Simulation summary

amorphous SiO2 surface bearing 4.1 OH groups per nm², reaction O-H* + Ru(chd)(CO)3 → O-Ru(CO)3(chd·H)* (Ru(chd)(CO)3 = tricarbonyl(1,3-cyclohexadiene)ruthenium) at a full inhibitor layer of bis(dimethylamino)dimethylsilane (bound by SiMe2(NMe2)2 + H* → SiC4H12N* + C2H7N; 2.1 per nm²), slab cell with a surface area of 1.45 nm² / HSE06-D3(BJ)//r²SCAN+rVV10 (remark: not checked against measurements; from a constrained structure, not a true saddle; one patch of a glass that a learned potential made; the slab has a lower form) / transition-state energy (relative to the separated reactants) 4.08 eV / activation barrier (from the adsorbed state) 4.87 eV / shift of the transition-state energy by the inhibitor (inhibited less uninhibited surface, each at its best site) 4.22 eV